| formula | symmetry | system | functional | remark | result |
|---|---|---|---|---|---|
| rhombohedral VSTe | R-3m, no. 166 | - | r2SCAN+D3(BJ) | without LO-TO splitting | ω_max(Γ) 334 cm-1 |
| tetragonal Cu2LuLaO2Se2 | P4mm, no. 99 | (100) biaxial strain, ε∥ = +2%, ε⊥ = 0 | r2SCAN meta-GGA | doubtful | direction-averaged optical dielectric constant 7.291; directionally averaged long-wavelength refractive index 2.700 |